DFT results

Calculations on the gas-phase reaction YCl2(OiPr) → YCl2 + OiPr with r2SCAN-D4//PBE0-D3(BJ) (remark: not checked against measurements) yield a bond dissociation enthalpy (BDE) at 298 K of 477.3 kJ/mol.

Calculations on aqueous [AgCl(OH)]⁻ (linear, singlet) with ωB97M-V/SMD//B3LYP-D4 with 12 explicit outer waters yield a total charge on the outer waters from IAO population analysis of -0.35 e.

Calculations on one H2 molecule in a-Si:H with 10 at.% H (H12Si108 model) (site of lowest insertion energy in one supercell, nearest atom of the unperturbed glass 2.89 Å from its center, tightest contact H–Si 2.66 Å) with rev-vdW-DF2 on r2SCAN+rVV10 geometries (remark: not checked against measurements; a learned potential made the glass) yield a solution energy E_sol (gas-phase reference, negative = bound) of -0.01 eV.

With r2SCAN+rVV10, we obtain for adsorbed H2 on a hydroxylated wurtzite ZnO(10-10) slab with 3.0 terminal OH, 3.0 bridging OH and 3.0 H2O per square nanometre (non-dissociative adsorption, θ = 0.75 nm⁻²) a slab deformation energy of 0.00 eV, an E(adsorbate in adsorbed geometry) − E(relaxed free adsorbate) of 0.00 eV, an adsorbate-surface interaction energy relative to the deformed fragments of -0.09 eV, a nonlocal correlation contribution to the adsorption energy (dispersion) of -0.05 eV, a zero-point energy change upon adsorption (ΔZPE) of 0.05 eV and a highest-frequency harmonic mode of the adsorbate of 4361 cm⁻¹.